First-principles data

r2SCAN+SOC gives a Lu_Ra center in Ra2SrPtO6 [Fm-3m, no. 225] (on 1 of 8 sublattice sites) a DOS within ~0.4 eV of EF of 0.531 states/eV per atom.